DFT results

Within r2SCAN+U+rVV10, monoclinic RbMgMnBr5 [C2/c, monoclinic] is found to have a mean Mn spin magnetic moment including the spin polarization it induces of 5 μ_B.
monoclinic C16H11BrO [Pc, monoclinic] was studied in r2SCAN+SOC, where its energy separation of the spin-split valence bands equals 0.00 meV and its CB spin splitting equals 0.00 meV.
Within r2SCAN, tetragonal Li2UPuN4 [I-4m2, tetragonal] is found to have a m_h (∥ ab) of 1.4 m₀ and a c-axis hole mass m_h,c of 38 m₀.
orthorhombic La3Rh2Pd2Ge4 [Immm, orthorhombic] was studied in r2SCAN, where its average volume per atom equals 20.9 Å³ per atom.